First-principles data

crystal & space group & method & result \\
\hline
GdCmZr2O7 & Imma & DFT-r2SCAN & distance between the nearest zirconium and oxygen atoms 2.09 Å; distance between the nearest gadolinium and oxygen atoms 2.27 Å; minimum Cm–O interatomic distance 2.33 Å \\
orthorhombic YBi$_2$WO$_8$ & Cmmm & DFT-r2SCAN & distance between the nearest tungsten and oxygen atoms 1.90 Å; distance between the nearest bismuth and oxygen atoms 2.19 Å; distance between the nearest yttrium and oxygen atoms 2.24 Å \\
monoclinic Mg$_4$GeS$_6$ & Cc & DFT-r2SCAN & distance between the nearest germanium and sulfur atoms 2.18 Å; distance between the nearest magnesium and sulfur atoms 2.47 Å \\
orthorhombic Li$_5$NI$_2$ & Immm & DFT-r2SCAN & distance between the nearest lithium and nitrogen atoms 1.91 Å; distance between the nearest lithium and iodine atoms 2.89 Å \\
Y3Ru2Ge2 & Pbcm & DFT-r2SCAN & distance between the nearest ruthenium and germanium atoms 2.50 Å; distance between the nearest yttrium and ruthenium atoms 2.85 Å \\
Pt5Al2Si & Pbam & DFT-r2SCAN & distance between the nearest platinum and silicon atoms 2.40 Å; distance between the nearest platinum and aluminum atoms 2.57 Å \\
orthorhombic Pd$_8$Sn$_2$Bi & Immm & DFT-r2SCAN & distance between the nearest palladium and tin atoms 2.68 Å; closest Pd–Pd contact distance 2.81 Å; distance between the nearest palladium and bismuth atoms 2.82 Å \\
C28H24O4S4 & P-1 & r²SCAN+rVV10 & distance between the nearest hydrogen and oxygen atoms 0.98 Å; distance between the nearest carbon and hydrogen atoms 1.08 Å; distance between the nearest carbon and oxygen atoms 1.34 Å; closest C–C contact distance 1.39 Å; distance between the nearest carbon and sulfur atoms 1.76 Å \\
tetragonal BiU$_3$O$_4$ & P4/mmm & r²SCAN+U & distance between the nearest uranium and oxygen atoms 2.33 Å; distance between the nearest bismuth and uranium atoms 3.49 Å \\
triclinic Pd$_2$Cu$_2$Au$_5$ & P-1 & DFT-r2SCAN & distance between the nearest copper and gold atoms 2.72 Å; distance between the nearest palladium and copper atoms 2.73 Å; distance between the nearest palladium and gold atoms 2.75 Å \\
TlErP2Se6 & P21 & r²SCAN+rVV10 & distance between the nearest phosphorus and selenium atoms 2.13 Å; distance between the nearest erbium and selenium atoms 2.92 Å; distance between the nearest thallium and selenium atoms 3.21 Å \\
monoclinic Pd$_6$CuTe & C2/m & DFT-r2SCAN & distance between the nearest palladium and copper atoms 2.66 Å; closest Pd–Pd contact distance 2.66 Å; distance between the nearest palladium and tellurium atoms 2.71 Å \\